Computed values

Crystal & Symmetry & Method & Calculated direct band gap [eV] \\
\hline
intermetallic Nb2Ir2GaBi & I-42d, No. 122 & PBEsol & 0.414 \\